Task: estimate the rev-vdW-DF2 result for a freestanding sheet of 1T-PtSe2 (P-3m1) (4 monolayers).
Answer: cleaving energy 0.44 J/m²